DFT results

Compound	Space group	Functional	Result	measured
TiIr5Ga4	P4/mmm	r²SCAN	ΔH<sub>f</sub> -0.54 eV per atom	-
C7H8N2O4S	P-1	HSE	theoretical energy band gap 3.13 eV	-
HfTaN	P3m1, No. 156	r²SCAN	main component V<sub>zz</sub> of the EFG tensor at Hf -4.29 ×10²¹ V/m²; EFG asymmetry parameter η at the Hf site 0.00; Hf quadrupolar coupling constant C<sub>Q</sub> (absolute value) 350 MHz; highest pure quadrupole resonance frequency of hafnium 74.9 MHz; main component V<sub>zz</sub> of the EFG tensor at Ta -9.81 ×10²¹ V/m²; EFG asymmetry parameter η at the Ta site 0.00	-
Sr4Cu	Pm-3m	r²SCAN	absorptive part ε<sub>2</sub> of the interband dielectric function averaged from 800 to 2500 nm 23	-
C<sub>7</sub>NBrF<sub>4</sub>	Pna2<sub>1</sub>, No. 33	r2SCAN+rVV10	occupation n_2p per C atom 2.4; DOS-weighted average of E − E<sub>VBM</sub> over occupied C 2p states -5.56 eV; occupation n_2p per N atom 3.5; DOS-weighted average of E − E<sub>VBM</sub> over occupied N 2p states -3.02 eV; occupation n_4p per Br atom 4.9; DOS-weighted average of E − E<sub>VBM</sub> over occupied Br 4p states -2.16 eV	-
SrZrF<sub>6</sub>	Fm-3m, No. 225	r²SCAN	electron density-of-states effective mass 14 m0; effective conduction band density of states (300 K) 1.4e+21 cm⁻³; gap to the next-higher conduction band 0.00 eV; hole effective mass 8.1 m0; effective hole mass for density of states calculations 25 m0; N<sub>V</sub> (300 K) 3.2e+21 cm⁻³	-
Th<sub>2</sub>In	I4/mcm, No. 140	r²SCAN	wavelength of the reflectance dip 650 nm; R<sub>min</sub> at the reflectivity dip 68 %	-
Y<sub>2</sub>Rh<sub>5</sub>Sb<sub>2</sub>	P4/mmm, No. 123	r²SCAN	Fermi-level density of states 0.70 per eV per atom	-
SrSn(PO4)2	C2/c	r²SCAN	modulus of rigidity 46.1 GPa; modulus of elasticity in tension 115 GPa; Poisson coefficient 0.24; ρ 4.10 g/cm^3; bulk modulus B 67.0 GPa; elastic anisotropy index Aᵁ 0.73	density = 4.146 g/cm³ (single crystal, 298 K, X-ray density, single-crystal X-ray diffraction)
Ca<sub>3</sub>NiAu	C2/m, No. 12	r²SCAN	Fermi-level density of states 0.66 per eV per atom	-
(O<sub>2</sub>)PbF<sub>5</sub>	P-1, No. 2	r2SCAN+rVV10	average net Bader charge per Pb atom 2.52 e; average net Bader charge per O atom 0.30 e; average net Bader charge per F atom -0.62 e	-
eta-Ti<sub>3</sub>Zn<sub>3</sub>O	-	r²SCAN	mean Bader atomic volume of titanium 11.5 Å^3; mean Bader atomic volume of zinc 16.0 Å^3; mean Bader atomic volume of oxygen 10.1 Å^3	-
CsK<sub>2</sub>MoS<sub>4</sub>	Fmm2, No. 42	r2SCAN+rVV10	mean Bader atomic volume of cesium 36.8 Å^3; mean Bader atomic volume of potassium 22.3 Å^3; mean Bader atomic volume of molybdenum 15.5 Å^3; mean Bader atomic volume of sulfur 36.7 Å^3	-
MgWRu<sub>2</sub>	P4/mmm, No. 123	r²SCAN	volume per atom 14.9 Å^3/atom	-
C<sub>16</sub>H<sub>18</sub>FN	C2, No. 5	r2SCAN+rVV10	average net Bader charge per C atom 0.09 e; average net Bader charge per H atom 0.03 e; average net Bader charge per N atom -1.29 e; average net Bader charge per F atom -0.70 e	-
Rb<sub>2</sub>Tl<sub>2</sub>PtO<sub>6</sub>	C2/m, No. 12	r²SCAN	electron density-of-states effective mass 0.61 m0; effective conduction band density of states (300 K) 1.2e+19 cm⁻³; gap to the next-higher conduction band 1.81 eV; hole effective mass 2.7 m0; effective hole mass for density of states calculations 4.6 m0; N<sub>V</sub> (300 K) 2.5e+20 cm⁻³	-
La3CoIn3Ge2	P-62m	r²SCAN	mean Bader atomic volume of lanthanum 23.5 Å^3; mean Bader atomic volume of cobalt 18.5 Å^3; mean Bader atomic volume of indium 24.7 Å^3; mean Bader atomic volume of germanium 28.3 Å^3	-
TlNbO(P2O7)	P21/c	r²SCAN	stiffness coefficient c<sub>44</sub> 31.4 GPa; stiffness coefficient c<sub>55</sub> 23.1 GPa; stiffness coefficient c<sub>66</sub> 38.3 GPa; stiffness coefficient c<sub>15</sub> 2.6 GPa; stiffness coefficient c<sub>25</sub> 4.0 GPa; stiffness coefficient c<sub>35</sub> 0.8 GPa	-
Cs<sub>2</sub>VCl<sub>5</sub>F	I4mm, No. 107	r2SCAN+U+rVV10	main component V<sub>zz</sub> of the EFG tensor at Cs 4.09 ×10²¹ V/m²; EFG asymmetry parameter η at the Cs site 0.61; Cs quadrupolar coupling constant C<sub>Q</sub> (absolute value) 0.340 MHz; highest pure quadrupole resonance frequency of cesium 0.070 MHz; main component V<sub>zz</sub> of the EFG tensor at V 5.03 ×10²¹ V/m²; EFG asymmetry parameter η at the V site 0.00	-
Na8CmO6	P-1	r²SCAN	mean Bader atomic volume of sodium 8.8 Å^3; average Bader volume of Cm 16.4 Å^3; mean Bader atomic volume of oxygen 19.6 Å^3	-
C<sub>18</sub>H<sub>20</sub>Cu<sub>2</sub>I<sub>2</sub>N<sub>2</sub>O<sub>4</sub>S<sub>2</sub>	P-1, No. 2	r2SCAN+rVV10	bulk modulus B<sub>0</sub> 18 GPa	-
CsCoScTe<sub>3</sub>	Cmcm, No. 63	HSE	theoretical smallest valence-to-conduction band separation at the same k-point 1.68 eV; theoretical band gap with SOC 1.58 eV	-
C<sub>15</sub>H<sub>9</sub>BrCl<sub>2</sub>O	P-1, No. 2	r2SCAN+rVV10 shifted to the HSE06 gap	index of refraction at 589 nm along a principal axis tilted 19° from b 1.64; index of refraction at 20° to the a-axis for a wavelength of 589 nm 1.97; n(589 nm) at 33° from c 2.57	-
Eu(H<sub>2</sub>PO<sub>4</sub>)<sub>2</sub>	P1, No. 1	r2SCAN+rVV10	shortest H–O distance 0.98 Å; shortest P–O distance 1.50 Å; shortest Eu–O distance 2.49 Å	-